When a 2D form of TaSe2 (biaxially strained in plane by -1.2%) is calculated with r²SCAN, the electronic DOS in a window of about ±0.2 eV centered on the Fermi energy is 0.762 states/eV per atom, the energy difference ΔE with respect to the unstrained lattice is 5.171 meV atom⁻¹ and the avg. in-plane σ_2D (tension > 0) is -1.831 N/m.
We ran PET-OMat-S (machine-learned potential) on Ir2Pd (I4/mmm) (remark: without LO-TO splitting) and found that its maximum zone-center phonon frequency (no LO-TO splitting) is 189 cm-1.
When Te (C2/m, monoclinic) is calculated with PBE+D3(BJ) (remark: doubtful), the a is 7.647 Å and the b is 4.449 Å.
We ran EAM (force field) on CoPtPdNi (Cmmm) (remark: without LO-TO splitting) and found that its maximum zone-center phonon frequency (no LO-TO splitting) is 259 cm-1.
When ScPb2TaO6 (Amm2, orthorhombic) ((010) plane strained biaxially by +1.2%) is calculated with PBEsol, the energy difference ΔE with respect to the unstrained lattice is 2.722 meV atom⁻¹ and the average in-plane normal stress (+ tensile, − compressive) is 2.613 GPa.
We ran PBE on KNaPt4Se3S3 (Cm, monoclinic) ((001) plane strained biaxially by -1.6%) and found that its largest Na–ligand distance in the first coordination shell is 3.139 Å and its ε_zz (z normal to the (001) plane) is 1.709 %.
When Co8Ni4As4P (I4/m, tetragonal) is calculated with PBE, the a is 8.706 Å and the cell length c is 5.242 Å.
We ran PBEsol on LaYCr2O6 (R3, rhombohedral) (-1% uniaxial strain parallel to [0001]) and found that its magnetic moment per atom is 0.00 μ_B/atom.